DFT results

r2SCAN predicts that Ag1 Cs1 F6 Pb1 [P312] has a net magnetization of 0.00 μB per atom.
r2SCAN gives niobium germanium carbide MAX phase [P6_3/mmc] a volume per atom of 14.3 Å³ per atom.
r2SCAN+rVV10 predicts that cubic antiperovskite Sr3PbO has a ρ of 5.94 g cm⁻³, a formation energy with respect to competing phases of -56 meV/atom, an atomization energy per atom of 4.06 eV/atom and a D(EF) of 0.00 per eV per atom.
LDA gives In2NbS2 [R3m] a ρ of 6.18 g cm⁻³ and a D(EF) of 0.26 per eV per atom.
r2SCAN+rVV10 gives Sb2 Sr1 [P2_1/m] an E_form of -0.82 eV/atom.
Boltzmann equation in r2SCAN+rVV10 predicts that Br1 Cl1 Zr1 [P-6m2] (temperature: 300) has a Tr(κL)/3 at 300 K from DFT (r2SCAN) and the Boltzmann transport equation of 18.00 W/m·K.
r2SCAN predicts that L12 Ni3Ge [Pm-3m] (element: Ni) has a mean screening shift of the Ni 2p3/2 core level of -0.27 eV.
r2SCAN gives Os1 Sb2 Zr6 [P-62m] a ρ of 8.27 g cm⁻³, a formation energy with respect to competing phases of -7 meV/atom, an atomization energy per atom of 5.91 eV/atom and a D(EF) of 0.92 per eV per atom.
r2SCAN gives FeAsSe [P21/c] a static dielectric constant κ of 33.5.
LDA predicts that ScNi [Cmcm] has a net magnetization of 0.00 μB per atom.
a calculation of effective masses (r2SCAN on HSE06's structure, without spin-orbit coupling) predicts that HgCdSi2As4 [I-4] has an energy separation between the VBM and the opposite-spin valence band edge of 0.00 eV and a mean m* of the heavier charge carrier (r²SCAN) of 0.26 m_e.
PBEsol predicts that Al1 O3 Rh1 [P6_3/mmc] (temperature: 300, grain: 20) has a PBEsol-BTE ratio of four-phonon to total scattering for heat-transporting modes at T = 300 K of 2 % and a phonon mean free path at 50% cumulative lattice thermal conductivity at 300 K (BTE, PBEsol) of 112.3 nm.